First-principles data

ordered W₀.₅Mo₀.₅Te₂, Ta_Mo in a sheet, substitution level 1/6 by PBE -> density of states within about 0.4 eV of the Fermi energy 0.271 states/eV per atom
Ge2 Sb1 Sc1 Te5 (#156) by r²SCAN+rVV10 -> calculated largest energy gap near the Fermi level 0.415 eV, calculated HOMO-LUMO energy gap ΔE_HL 0.415 eV